{"formula": "MoTe2", "case": "2D slab, double layer, 180° relative rotation, Te facing a hollow of the other layer", "xc": "r²SCAN", "ionization potential [eV]": 5.01}
{"formula": "MoSeTe", "case": "2D slab, bilayer, 180° twist, Se on top of Mo", "xc": "LDA", "remark": "doubtful", "ionization potential [eV]": 4.38}
{"formula": "BiSbSe2Te", "case": "2D slab", "xc": "PBE+D3", "ionization potential [eV]": 5.54}
{"formula": "GaInSeTe", "case": "2D slab, bilayer, 180° twist, Te on top of Se", "xc": "r2SCAN+D3(BJ)", "remark": "doubtful", "ionization potential [eV]": 6.01}
{"formula": "Al2SeS", "case": "2D slab, parallel-stacked bilayer, Se on top of Al", "xc": "HSE", "remark": "doubtful", "ionization potential [eV]": 6.39}
{"formula": "Bi2SeTe2", "case": "2D slab, parallel-stacked bilayer, Te on top of Se", "xc": "PBE+D3(BJ)", "remark": "doubtful", "ionization potential [eV]": 5.66}
{"formula": "BP", "case": "sheet, two layers, turned 180°, B over a hollow", "xc": "rev-vdW-DF2", "ionization potential [eV]": 4.86}
{"formula": "GaTe", "case": "2D slab, bilayer, 180° twist, Te on top of Ga", "xc": "HSE06@PBE", "ionization potential [eV]": 5.15}
{"formula": "MoS2", "case": "sheet, two layers, turned 180°, S over S", "xc": "MS2", "ionization potential [eV]": 5.86}
{"formula": "GaSe", "case": "2D slab, two monolayers in the same orientation, selenium above selenium", "xc": "HSE", "ionization potential [eV]": 6.07}
{"formula": "CdCl2", "case": "2D slab, parallel-stacked bilayer, Cl on top of Cd", "xc": "HSE03", "ionization potential [eV]": 8.77}
{"formula": "Bi2Te3", "case": "2D slab, 2L, θ = 180°, Te atop Te", "xc": "LDA", "ionization potential [eV]": 5.30}
{"formula": "CdI2", "case": "2D slab", "xc": "revPBE+D3(BJ)+SOC", "ionization potential [eV]": 5.81}
{"formula": "WS2", "case": "sheet, two layers, turned 180°, S over S", "xc": "HSE06@PBE", "ionization potential [eV]": 5.72}
{"formula": "WSeTe", "case": "2D slab, double layer, 180° relative rotation, Te facing a hollow of the other layer", "xc": "rSCAN", "remark": "doubtful", "ionization potential [eV]": 5.49}
{"formula": "GaInS2", "case": "2D slab, parallel-stacked bilayer, S on top of Ga", "xc": "PBE+D3(BJ)", "remark": "doubtful", "ionization potential [eV]": 5.78}